Formula	Symmetry	Functional	Mean atomic volume [A^3/atom]
LiGeSiN3	Cc	r2SCAN meta-GGA	10.4
monoclinic Hf₃VC₄	C2/m, monoclinic	r2SCAN meta-GGA	11.6
Zr2SnO5	P21/c	HSE06 hybrid DFT	13.3
YScBe7	R-3m	r2SCAN meta-GGA	12.1